Simulation summary

At the PET-OMAD-S (machine-learned potential) level, Ca2Ga3Al in Cm, #8 shows a shear modulus (VRH average) of 32.33 GPa, a polycrystalline Young's modulus (Hill) of 80.17 GPa, a Poisson's ratio (Hill) of 0.240, a polycrystalline longitudinal sound velocity of 4.729 km/s, an aggregate shear-wave velocity VS of 2.766 km/s and an elastic-constant Debye temperature TD of 332.5 K.